Li5CuSi3O9 in P21 by DFT (r2SCAN) => net magnetization 0.00 Bohr magnetons per atom
Ag1 O28 Ta4 Y11 in P2 by r²SCANh => net magnetization 0.00 Bohr magnetons per atom
MgGa3 in I-42d by r²SCAN+rVV10 => net magnetization 0.00 Bohr magnetons per atom
Sc2Te2S in R-3m by DFT (r2SCAN) => net magnetization 0.00 Bohr magnetons per atom